First-principles data

r²SCAN+rVV10 gives RuCpEt(CO)2 adsorbed on α-cristobalite SiO2(101) with 2.4 OSiMe3 and 2.4 OH per nm² (coverage 0.61 per nm², intact) (remark: one of several forms of this termination) a surface deformation energy of 0.13 eV, a deformation energy of the adsorbate of 0.02 eV, an adsorbate-slab interaction energy, excluding deformation energies of -0.71 eV and a nonlocal correlation contribution to the adsorption energy (dispersion) of -0.44 eV. r²SCAN+rVV10 gives N₂H₄ at the mono-H-terminated Si(111) surface, one H per topmost Si (coverage 0.87 per nm², intact) a surface deformation energy of 0.04 eV, a deformation energy of the adsorbate of 0.00 eV, an adsorbate-slab interaction energy, excluding deformation energies of -0.28 eV, a nonlocal correlation contribution to the adsorption energy (dispersion) of -0.14 eV, a zero-point energy change upon adsorption (ΔZPE) of 0.03 eV and a highest-frequency harmonic mode of the adsorbate of 3538 cm-1. r²SCAN+rVV10 predicts that SiMe3F adsorbed on fluorinated α-Al2O3(0001), with 15.3 bridging F per nm² (coverage 0.73 per nm², intact) has a surface deformation energy of 0.01 eV, a deformation energy of the adsorbate of 0.00 eV, an adsorbate-slab interaction energy, excluding deformation energies of -0.34 eV and a nonlocal correlation contribution to the adsorption energy (dispersion) of -0.24 eV. r²SCAN+rVV10 predicts that CH₃ on the hydroxylated (1̄11) facet of monoclinic-phase HfO₂ bearing both terminal (2.3 nm⁻²) and bridging (2.3 nm⁻²) OH (coverage 0.76 per nm², intact) has a surface deformation energy of 0.04 eV, a deformation energy of the adsorbate of 0.01 eV, an adsorbate-slab interaction energy, excluding deformation energies of -0.56 eV, a nonlocal correlation contribution to the adsorption energy (dispersion) of -0.16 eV, a zero-point energy change upon adsorption (ΔZPE) of 0.08 eV and a highest-frequency harmonic mode of the adsorbate of 3260 cm-1.